First-principles data

Compound, Symmetry, Method, Fully spin-polarised energy range at the top of the valence band [eV], Absolute difference between majority- and minority-spin CBM energies [eV]
triclinic Cr(SO4)2, "P1, #1", r²SCAN+U, 0.39, 2.45